When the ligand transfer F* + AlCl(CH3)2 → Cl* + AlF(CH3)2, which hands Cl to a top Li atom (originally bonded to 5 F) on LiF(100) (1.18 nm² cell) is calculated with RPBE//r2SCAN+rVV10 (remark: r2SCAN+rVV10 missed its lab check on barriers; no saddle was found), the activation energy from the adsorbed state is 0.70 eV.
We ran CCSD(T)//ωB97X-D3(BJ) on gaseous AlCl2(dmae) (name: dichloro(2-dimethylaminoethoxo)aluminium) (remark: not checked against measurements; the ion is at best metastable) and found that its vertical detachment energy (VDE) of the anion is 1.50 eV.
We ran RPBE on r2SCAN geometries on a recoiling Hf atom in HfO2 (monoclinic baddeleyite structure, axes a < b < c, β = 99°, bonded to 7 O, 192-atom cell at 0 K, kicked about 3° off the line of one of its bonds, away from that neighbour, 16° from pointing at a bonded neighbour, 68° from the c axis, on a line that passes 0.6 Å from the O atom 2.1 Å ahead, one trajectory after a recoil of 61.6 eV) (remark: not checked against measurements) and found that its maximum potential energy along the trajectory relative to the perfect crystal is 42.29 eV.
When a pair made of a phosphorus-on-silicon substitution and a phosphorus-on-carbon substitution in 4H-silicon carbide (space group #186) (4H host, C-sublattice h site and Si-sublattice k site, +1 charge state, spin-1/2, near-Cs symmetry) is calculated with PBEsol on HSE06 geometries (remark: this charge is never the stable one), the total net spin on carbon atoms is 0.28 electrons, the total net spin on phosphorus atoms is 0.29 electrons and the total net spin on silicon atoms is 0.43 electrons.
We ran r2SCAN+rVV10 on Ti/Al(111) (single adatom, 3% biaxial tensile strain) and found that its d(ad–Al), shortest, most stable site is 2.61 Å, its height above the topmost atom of the clean surface at the most stable adsorption site is 1.93 Å, its net atomic charge from Bader analysis at the most stable site is 0.47 e and its adatom local spin magnetic moment, magnitude, by Hirshfeld analysis at the energetically most favourable site is 1.99 μB.
When aqueous HF2⁻ etching of the Si–O bond in Si(C(CH3)3)(OH)2-OSiH3, a cluster model of a low-κ film or silane monolayer (1 M etchant, 3 more waters treated explicitly, associative channel) is calculated with PBE0-D3(BJ)/SMD//B3LYP-D4 (remark: this method missed its lab check), the activation free energy at 25 °C (largest rise from the reactants or any earlier minimum) is 77.8 kJ mol⁻¹ and the log₁₀(k_TST/s⁻¹) per bond (25 °C, [etchant] = 1 M) is -0.8.
We ran r2SCAN on r2SCAN+rVV10 geometries on one H2O molecule in glassy CaMgSi2O6 (guest in the most stable position of one cell, its centre 2.38 Å from the nearest atom of the empty glass, nearest guest–host pair H–O at 1.68 Å) (remark: not checked against measurements; a learned potential made the glass; bonds of the glass change; for the intact gas, which may also react with the glass) and found that its ΔE_sol (free gas → dissolved state, negative if exothermic) is -1.10 eV.
When a Zn atom (bonded to 4 O; 3.76 Å from the defect) at an O vacancy (charge +2; the missing O was bonded to 1 Ga and 3 Zn; nearest metals Zn at 2.0 Å, Zn at 2.1 Å, Zn at 2.1 Å, Ga at 2.5 Å and Zn at 3.2 Å) in amorphous In-Ga-Zn oxide (In:Ga:Zn = 1:3:6) is calculated with r²SCAN (remark: such values missed their lab check; a learned potential made the glass), the C_Q (e²qQ/h) of ⁶⁷Zn is -19.5 MHz and the asymmetry η_Q of the quadrupole coupling tensor is 0.56.